PBEsol predicts that SrMgTi2O6 (space group I4mm) has a formation energy of -3.04 eV per atom.
PBE gives Y<sub>3</sub>Sc<sub>4</sub>N<sub>7</sub> (space group R3m, No. 160) (remark: doubtful: it includes the strain energy of another functional's geometry) a formation energy of -1.78 eV per atom.
MACE-MPA-0 (machine-learned potential) predicts that RbAgBrI (space group R3m, No. 160) has a formation energy of -1.03 eV per atom.
PBE predicts that YGaAlN3 (space group Cm) (Cm order with 29% unlike pairs) has a formation energy of -1.09 eV per atom.
optB88-vdW gives GaIn<sub>2</sub>PAs<sub>2</sub> (space group P3m1, No. 156) a formation energy of -0.24 eV per atom.
PBEsol predicts that Ta<sub>2</sub>NbP<sub>3</sub> (space group Pmc2<sub>1</sub>, No. 26) (remark: doubtful: it includes the strain energy of another functional's geometry) has a formation energy of -0.58 eV per atom.
PBEsol predicts that Ta<sub>2</sub>Br (space group C2/m, No. 12) has a formation energy of 0.08 eV per atom.
PBEsol predicts that Ba<sub>2</sub>NbSnO<sub>6</sub> (space group P4/mmm, No. 123) has a formation energy of -2.63 eV per atom.
MACE-MPA-0 (machine-learned potential) predicts that TaW5N6 (space group C2/m) has a formation energy of -0.35 eV per atom.
PW91 predicts that YScGaN<sub>3</sub> (space group P3m1, No. 156) (remark: doubtful: it includes the strain energy of another functional's geometry) has a formation energy of -1.42 eV per atom.
PBE+D3(BJ) predicts that CsRbAgInCl<sub>6</sub> (space group F-43m, No. 216) has a formation energy of -1.50 eV per atom.
PBEsol gives In<sub>2</sub>GaAlS<sub>6</sub> (space group R3, No. 146) (R3 chemical order, 50% hetero-pairs) a formation energy of -0.70 eV per atom.
LDA predicts that SbGaP<sub>2</sub> (space group P3m1, No. 156) has a formation energy of 0.08 eV per atom.
r²SCAN+D3(BJ) gives WSnS3Te (space group P3m1) a formation energy of -0.30 eV per atom.
PBEsol gives ScBi2FeO6 (space group R3) (remark: doubtful: it includes the strain energy of another functional's geometry) a formation energy of -1.80 eV per atom.
TPSS gives Ba<sub>2</sub>OsAlO<sub>6</sub> (space group Fm-3m, No. 225) (remark: not the ground state) a formation energy of -2.35 eV per atom.
PBEsol predicts that MnS<sub>2</sub> (manganese disulfide) (space group Pa-3, No. 205) has a formation energy of -0.60 eV per atom. In experiments on MnS2 (hauerite, Pa-3), the formation enthalpy is -223.8 kJ/mol (298 K).
MACE-MPA-0 (machine-learned potential) predicts that Cu<sub>2</sub>CoPtAl<sub>4</sub> (space group Cmmm, No. 65) (remark: doubtful: it relaxed to a cell whose proportions differ from the given one's by over 8%) has a formation energy of -0.50 eV per atom.
WC predicts that V4Ni4GeSi3 (space group Pm) (remark: doubtful: it includes the strain energy of another functional's geometry) has a formation energy of -0.56 eV per atom.
vdW-DF-C09 gives Ga4Te2SeS (space group P3m1) a formation energy of -0.45 eV per atom.
PBE predicts that SnHfSi2O8 (space group Pmmm) has a formation energy of -2.35 eV per atom.
PET-OMat-S (machine-learned potential) gives CrMnTe<sub>2</sub> (space group Pnnm, No. 58) a formation energy of -0.09 eV per atom.
PET-OMat-S+D3(BJ) (machine-learned potential) predicts that SnSSe (space group P3m1, No. 156) (P3m1 chemical order, 20% hetero-pairs) has a formation energy of -0.45 eV per atom.
PBE+D3(BJ) predicts that ZnSCl (space group P2<sub>1</sub>/m, No. 11) has a formation energy of -0.74 eV per atom.
PBE gives ScInO<sub>3</sub> (space group I4/mcm, No. 140) a formation energy of -1.94 eV per atom.
PBEsol predicts that CaPt<sub>3</sub>O<sub>6</sub> (space group Cmmm, No. 65) has a formation energy of -1.14 eV per atom.
PBEsol gives Ga<sub>6</sub>As<sub>5</sub>Sb (space group Cm, No. 8) a formation energy of -0.26 eV per atom.
PET-OMat-S (machine-learned potential) gives NiCuAl<sub>3</sub> (space group P3m1, No. 156) a formation energy of -0.43 eV per atom.
BLYP predicts that WMoNi<sub>5</sub>Ir (space group Amm2, No. 38) (remark: doubtful: it includes the strain energy of another functional's geometry) has a formation energy of -0.08 eV per atom.
PBE predicts that Sm2CoGa8 (space group P4/mmm) has a formation energy of -0.48 eV per atom.
PBE+D3+SOC gives a 2D sheet of Bi<sub>2</sub>S<sub>3</sub> (bismuth sulfide) (remark: doubtful: it includes the strain energy of another functional's geometry) a formation energy of -0.29 eV per atom.
r²SCAN+D3(BJ) gives Pb<sub>2</sub>CGe (space group R3m, No. 160) (remark: doubtful: it includes the strain energy of another functional's geometry) a formation energy of 0.99 eV per atom.